Computed values

Crystal & Symmetry & System & Functional & Energy of formation [eV/atom] & experimental value \\
\hline
ramsdellite TiO2 & Pnma & - & PBE & -3.00 & TiO2 (phase not stated): formation enthalpy -944.7 kJ/mol (298 K) \\
BaClF & Pnma & - & r2SCAN0 & -3.69 & - \\
K3Ni2O5 & P-1 & - & r2SCAN+U & -1.19 & - \\
K2Cd(N3)4 & C2/m & - & r²SCAN & 0.10 & - \\
Cs4Fe2O5 & C2 & - & r2SCAN+rVV10 & -1.67 & - \\
rock-salt MgS & Fm-3m & - & HSE06 & -1.59 & formation enthalpy -346 kJ/mol (298.15 K) \\
Na2PdTe & Fm-3m & no spin & r2SCAN+rVV10 & -0.40 & - \\
CsCuFe2S4 & Cm & - & r²SCAN & -0.76 & - \\
Cs4PdBr2 & Cmmm & - & r2SCAN+rVV10 & -1.06 & - \\
Sr4Mn2Cr2O11 & I4mm & - & r²SCAN & -2.65 & - \\
CuMo2Cl7 & P-1 & - & r²SCAN & -1.07 & - \\
Np2Co3Si & P63/mmc & - & r²SCAN & -0.34 & - \\